Calculated properties

HSE06 run on quartz (SiO2) in P3221, complex of nitrogen incorporated on the oxygen sublattice and boron incorporated on the silicon sublattice (N(O)–B(Si)), charge -1, spin 1/2, about C1 symmetry, nucleus: O with 1 B at 1.47 Å and 1 Si at 1.58 Å, 2.43 Å from the atom with the most spin finished: p-orbital spin population in the atom's PAW sphere = 0.019 electrons